Simulation summary

gas-phase dissociation GaMe(Me-amd)⁻ → GaMe + Me-amd⁻, Me-amd: N,N'-dimethylacetamidinato | ωB97M-V//ωB97X-D3(BJ) (remark: not checked against measurements) | dissociation energy at 0 K 1.34 eV
anion dissociation (CoCl$_2$Br⁻ → CoClBr⁻ + Cl, gas phase) | ωB97M-V//ωB97X-D3(BJ) (remark: not checked against measurements) | dissociation energy at 0 K 3.67 eV
gas-phase dissociation GaMe2(nBu)⁻ → GaMe2⁻ + nBu | ωB97M-V//ωB97X-D3(BJ) (remark: not checked against measurements; the ion is at best metastable) | dissociation energy at 0 K 1.96 eV
bond cleavage in isolated SbCl⁻ to give Sb + Cl⁻ | ωB97M-V//ωB97X-D3(BJ) (remark: not checked against measurements) | dissociation energy at 0 K 1.13 eV
anion dissociation (ReO$_2$(OH)⁻ → ReO(OH)⁻ + O, gas phase) | ωB97M-V//ωB97X-D3(BJ) (remark: not checked against measurements) | dissociation energy at 0 K 6.94 eV
the gas-phase dissociation WO(NMe2)⁺ → W(NMe2) + O⁺ | ωB97M-V//ωB97X-D3(BJ) (remark: not checked against measurements; a ground state's spin is unsure; spin-contaminated) | dissociation energy at 0 K 13.73 eV
gas-phase dissociation GeH(NMe2)2⁺ → GeH(NMe2) + NMe2⁺ | ωB97M-V//ωB97X-D3(BJ) (remark: not checked against measurements; a ground state's spin is unsure; the ion is taken intact, though it has a lower isomer) | dissociation energy at 0 K 4.17 eV
gas-phase dissociation AlH3(PMe3)⁺ (in loosely held pieces) → AlH3⁺ + PMe3 | ωB97M-V//ωB97X-D3(BJ) (remark: not checked against measurements) | dissociation energy at 0 K 3.58 eV
the gas-phase dissociation SiMe2(NH2)2⁺ → SiMe(NH2)2⁺ + CH3 | ωB97M-V//ωB97X-D3(BJ) (remark: not checked against measurements) | dissociation energy at 0 K 0.84 eV
SeHCl⁻(g) → SeCl(g) + H⁻(g) | ωB97M-V//ωB97X-D3(BJ) (remark: not checked against measurements) | dissociation energy at 0 K 3.89 eV
gas-phase dissociation TaCl5(NMe3)⁻ → TaCl4(NMe3) + Cl⁻ | ωB97M-V//ωB97X-D3(BJ) (remark: not checked against measurements) | dissociation energy at 0 K 2.25 eV
gas-phase dissociation TaEtCl4⁻ → TaCl4⁻ + C2H5 | ωB97M-V//ωB97X-D3(BJ) (remark: not checked against measurements; a ground state's spin is unsure) | dissociation energy at 0 K 2.51 eV